Calculated properties

- CsTlGe<sub>2</sub>F<sub>6</sub> (No. 15): r2SCAN calculated minimum direct band gap 3.84 eV, calculated E<sub>g</sub>^SOC 3.52 eV
- Mg6VO8 (Fm-3m): GW (G0W0 from r2SCAN) calculated minimum direct band gap 2.34 eV, energy separation between the spin-up and spin-down valence band maxima 2.78 eV, absolute energy difference between the majority- and minority-spin CBMs 0.61 eV, quasiparticle weight at the valence band maximum 0.71, quasiparticle weight at the conduction band minimum 0.71